Calculated properties

crystal, space group, case, theory, remark, ⁹⁹Tc Fermi contact coupling [MHz], ⁹⁹Tc dipolar hyperfine constant b (A∥ = a + 2b) [MHz]
wurtzite aluminum nitride, P63mc, "point defect Tc_Al, charge +1, spin 1/2, about Cs symmetry, nucleus: Tc with 4 N at 1.90 to 2.07 Å, part of the defect and with the most spin", DD-PBE0 on HSE06 geometries, "transition-metal guests' couplings missed their lab check; the orbital term is left out, and may be large", -295, 113
alpha-Al2O3, R-3c, "Tc on Al's site, charge +2, spin 1, about C1 symmetry, nucleus: Tc with 6 O at 1.85 to 1.99 Å, part of the defect and with the most spin", PBEsol on HSE06 geometries, "transition-metal guests' couplings missed their lab check; the orbital term is left out, and may be large", -232, 58.8
monoclinic ZrO2, P21/c, "Tc on Zr's site, charge +1, spin 1, about C1 symmetry, nucleus: Tc with 7 O at 1.92 to 2.17 Å, part of the defect and with the most spin", PBEsol on HSE06 geometries, "transition-metal guests' couplings missed their lab check; the orbital term is left out, and may be large", -219, 36.2
MgO, Fm-3m, "Tc on Mg's site, charge +1, spin 1, about D4h symmetry, nucleus: Tc with 6 O at 2.05 to 2.12 Å, part of the defect and with the most spin", DD-PBE0 on HSE06 geometries, "transition-metal guests' couplings missed their lab check; the orbital term is left out, and may be large", -395, 70.9